crystal, space group, functional, bulk modulus B [GPa]
tetragonal Ba₈Ta₇ReO₁₆N₈, "P4mm, no. 99", r2SCAN, 137